First-principles data

With PBEsol, we obtain for the (10-11) surface plane of beta-quartz-type beryllium difluoride (6.6 Å thick) an ionization energy of 9.4 eV.
Calculations on Al2AsP [Pmn21] with PET-OMat-S (machine-learned potential) yield a shear modulus (Hill average) of 42.71 GPa, a Young's modulus (Hill average) of 107.5 GPa and a highest zone-centre vibration of the computed cell of 419.4 cm⁻¹.
Experiment gives bulk InSbSe3 (α, orthorhombic) a band gap of 1.1 eV. Calculations on a 2D sheet of InSbSe3 [R3m] (1L) with HSE06 yield a calculated band gap of 1.2 eV.
With r2SCAN, we obtain for Ge2NiTi [Pmn21] a volume of 15 Å³/atom.
With RPBE, we obtain for the (100) surface plane of rutile iridium dioxide (11.4 Å thick) (remark: doubtful: it includes the strain energy of another functional's geometry) a surface energy of 1.6 J/m2.
With PBE+D3, we obtain for the (11-20) surface plane of As2GaIn4P3 [R3m] (6.2 Å thick) an electron affinity of 4.6 eV.
With PBE0@PBE, we obtain for Al2AsSb [R3m] a calculated band gap of 1.6 eV.
With PBEsol, we obtain for a film with its surfaces parallel to the (001) planes of O4Sr2V (around 13 angstroms thick, outermost strontium swapped out for barium) a calculated band gap of 0.0 eV.
With PBE, we obtain for Ge11Si [P3m1] a lattice constant a of 4.050 Å and a lattice constant c of 20.00 Å.
With PBE, we obtain for the (110) surface plane of monoclinic cobalt monogermanide (7.1 Å thick) a mean distance to the nearest neighbour of 2.355 Å, a distance between the film's outermost nuclei of 6.525 Å and a shortest distance between two atoms of 2.333 Å.
Calculations on CoCu3 [Pm-3m] with RPBE yield a largest spin moment on one atom of 1.518 μB and an energy of mixing from Co and Cu in the Fm-3m structure of 174.3 meV/atom.
With PBE, we obtain for a film with its surfaces parallel to the (001) planes of gold (around 10 angstroms thick, outermost gold swapped out for iron) a mean distance to the nearest neighbour of 2.744 Å, a height between the outermost atoms of 7.718 Å and a distance from a replaced site to the nearest atom of the rest of the film of 2.696 Å.
Calculations on Ta2AsPO10 [C2] with PBEsol yield a calculated band gap of 3.7 eV.
Calculations on a neutral silicon-on-tin antisite (Si(Sn)) in C2GeSi2Sn [P3m1] (24-atom supercell) with r2SCAN yield a mean outward shift of the defect site's first shell of neighbours of -0.180 Å and a largest shift of a host atom of 0.231 Å.
With PET-OMat-S (machine-learned potential), we obtain for the (100) surface plane of GaIn4P5 [Imm2] (8.2 Å thick) a surface energy of 0.6 J/m2.
With r²SCAN0, we obtain for a neutral oxygen vacancy (V(O)) (4-fold site) in GeO4Pb [Cmmm] (24-atom supercell) a calculated widest gap near the Fermi level of 2.201 eV and a calculated gap between filled and empty levels of 2.201 eV.
Calculations on Al4AsP2Sb [R3m] with r²SCAN+D3(BJ) yield a hole mass (harmonic mean over directions) of 0.278 m_e.
Calculations on the (100) surface plane of trirutile magnesium antimonate (9.5 Å thick) with r2SCAN yield an electron affinity of 6.3 eV.
Calculations on the (11-20) surface plane of CoMn [P-6m2] (6.1 Å thick) with LDA (remark: doubtful) yield a density of states within about 0.2 eV of the Fermi level of 1.979 states/eV per atom.
With HSE06, we obtain for the (100) surface of Al2GaAs3 [I-4m2] (8.0 Å film) a calculated band gap of 1.8 eV.
With PBE, we obtain for Al3Be2GaO8 [Pm] a mean distance from Ga to its 4 nearest neighbours of 1.845 Å and a mean distance from Al to its 4 nearest neighbours of 1.784 Å.
With r2SCAN, we obtain for the (110) surface plane of niobium iron antimonide half-Heusler (10.4 Å thick) a work function of 4.1 eV.
Calculations on BiI2S2Sb [Pmn21] with PBE+D3(BJ) yield an energy of formation of -0.6 eV/atom.
Calculations on the (101) surface plane of AlTh2 [I4/mcm] (4.5 Å thick) with r2SCAN yield a surface energy of 1.3 J/m2.